First-principles data

WCoPt (space group Imm2) (uniaxially strained by +1% along [010]) was studied in DFT (PBEsol), where its density of electronic states g(E) within roughly 0.2 eV on either side of the Fermi level equals 0.798 states/eV per atom, its average electron speed at the Fermi level equals 3.959 10⁵ m/s, its elastic strain energy equals 0.895 meV per atom and its uniaxial tensile stress (negative in compression) equals 2.177 GPa.

Within HSE06 hybrid DFT, CaCo2SiSn (space group I4mm) is found to have a density of electronic states g(E) within roughly 0.2 eV on either side of the Fermi level of 0.231 states/eV per atom.

Within r2SCAN meta-GGA, NiAs-type IrSn (space group P63/mmc) (under biaxial strain of +1.5% in the (11-20) plane) is found to have a density of electronic states g(E) within roughly 0.2 eV on either side of the Fermi level of 0.361 states/eV per atom, an average electron speed at the Fermi level of 8.387 10⁵ m/s, an elastic strain energy of 5.507 meV per atom and an average of the two in-plane principal stresses (tension taken as positive) of 2.949 GPa.

BaAu (space group P63/mmc) was studied in HSE03, where its density of electronic states g(E) within roughly 0.2 eV on either side of the Fermi level equals 0.532 states/eV per atom and its average electron speed at the Fermi level equals 4.692 10⁵ m/s.